Calculated properties

crystal; space group; system; method; remark; change in charged-state formation energy at E_F = VBM, q = +1, hydrostatic ΔV/V = +1.5% [meV]
zinc-blende ZnS; F-43m; Cl on S's site next to a vacancy of S, in its lowest form at each charge; HSE06 hybrid DFT; "it may have changed its form; not checked against measurements"; 3